Simulation summary

Compound, Theory, Remark, Result
LiTaO3 (11-20) grown on LiNbO3 (11-20), r2SCAN+rVV10, -, work of separation 3.11 J/m²; shortest distance across 2.01 Å; interface dipole 0.0337 eV
MnPt (110) grown on SrV2O6 (100), r2SCAN+rVV10, this method failed a lab check: work of separation, work of separation 1.03 J/m²
R-3 NaBiO3(0001) on Fm-3m NaCl(100), r2SCAN+rVV10, -, work of separation 0.266 J/m²; shortest distance across 2.58 Å; interface dipole -1.13 eV
"Pt (111) grown on HfSi (001), lattice match 4", r2SCAN+rVV10, -, work of separation 5.09 J/m²; shortest distance across 2.27 Å; contact potential 2.02 eV
Pd (111) grown on Co2Si (001), r2SCAN+rVV10, -, work of separation 4.24 J/m²; shortest distance across 2.36 Å; contact potential 0.544 eV
KCl (100) grown on AuI (001), r2SCAN+rVV10, -, work of separation 0.191 J/m²; shortest distance across 3.88 Å; interface dipole -0.155 eV
LaRh (010) grown on SnO2 (110), r2SCAN+rVV10, this method failed a lab check: work of separation, work of separation 2.28 J/m²
Pt (111) grown on WN (0001), r2SCAN+rVV10, -, work of separation 7.14 J/m²; shortest distance across 2.67 Å; contact potential 0.478 eV
GeSe (001) grown on Sb2Te3 (0001), r2SCAN+rVV10, -, work of separation 0.256 J/m²; shortest distance across 3.22 Å; interface dipole 0.0732 eV
Fm-3m Pt(100) on Fm-3m ThGe(100), r2SCAN+rVV10, -, work of separation 4.31 J/m²; shortest distance across 2.53 Å; contact potential 1.98 eV
Fe (110) grown on Fe3Al2Si3 (001), r2SCAN+rVV10, this method failed a lab check: work of separation, work of separation 4.84 J/m²
"Al (100) grown on ZnSe (100), lattice match 2", r2SCAN+rVV10, this method failed a lab check: work of separation, work of separation 0.832 J/m²
Sr3SiO (010) grown on GeAsSe (001), r2SCAN+rVV10, -, work of separation 0.718 J/m²; shortest distance across 3.06 Å; interface dipole -2.14 eV
Cs (100) grown on ThRh3 (100), r2SCAN+rVV10, -, work of separation 1.49 J/m²; shortest distance across 3.22 Å; contact potential -2.86 eV
F-43m ZnS(110) on Fm-3m CeO2(110), r2SCAN+rVV10, -, work of separation 1.26 J/m²; shortest distance across 1.97 Å; interface dipole 2.50 eV
Pm-3m NiAl(111) on R-3 La4Ti3O12(01-12), r2SCAN+rVV10, this method failed a lab check: work of separation, work of separation 1.53 J/m²
R-3c InF3(0001) on R-3c GaF3(10-11), r2SCAN+rVV10, -, work of separation 1.44 J/m²; shortest distance across 1.90 Å; interface dipole -1.14 eV
AlGaN2 (010) [wurtzite (10-10)] grown on CaMg2N2 (0001), r2SCAN+rVV10, -, work of separation 1.63 J/m²; shortest distance across 1.98 Å; interface dipole 1.88 eV
R-3m Bi2Se3(0001) on P63mc CdS(0001)A, r2SCAN+rVV10, -, work of separation 0.371 J/m²; shortest distance across 3.01 Å; interface dipole -0.461 eV
"ZnO (11-20) grown on Ta3N5 (001), lattice match 2", r2SCAN+rVV10, -, work of separation 1.59 J/m²; shortest distance across 1.97 Å; interface dipole 0.489 eV
FeCo (110) grown on CdF2 (110), r2SCAN+rVV10, this method failed a lab check: work of separation, work of separation 1.66 J/m²
Au (100) grown on monoclinic HfO2 (11-1), r2SCAN+rVV10, this method failed a lab check: work of separation, work of separation 0.849 J/m²
MgO (100) grown on RuSe2 (100), r2SCAN+rVV10, -, work of separation 0.453 J/m²; shortest distance across 2.92 Å; interface dipole -0.336 eV
V3Sn (111) grown on CaO2H2 (0001), r2SCAN+rVV10, this method failed a lab check: work of separation, work of separation 1.45 J/m²
AlAs (110) grown on PbS (100), r2SCAN+rVV10, -, work of separation 0.488 J/m²; shortest distance across 2.35 Å; interface dipole 1.22 eV
Pd (111) grown on WS2 (0001), r2SCAN+rVV10, this method failed a lab check: work of separation, work of separation 1.24 J/m²
Zr (0001) grown on ZrTe2 (0001), r2SCAN+rVV10, -, work of separation 1.78 J/m²; shortest distance across 2.83 Å; contact potential -0.689 eV
Pnma BaCO3(001) on R-3m AgScO2(0001), r2SCAN+rVV10, -, work of separation 1.27 J/m²; shortest distance across 2.10 Å; interface dipole -0.301 eV
P42/nmc ZrO2(100) on I23 Bi12SiO20(110), r2SCAN+rVV10, -, work of separation 1.43 J/m²; shortest distance across 2.13 Å; interface dipole -0.0961 eV
AlF3 (10-14) grown on AlAs (110), r2SCAN+rVV10, -, work of separation 0.903 J/m²; shortest distance across 1.80 Å; interface dipole 1.63 eV
Cu (100) grown on LiF (100), r2SCAN+rVV10, this method failed a lab check: work of separation, work of separation 0.383 J/m²
"Pt (100) grown on tetragonal HfO2 (001), lattice match 2", r2SCAN+rVV10, this method failed a lab check: work of separation, work of separation 1.49 J/m²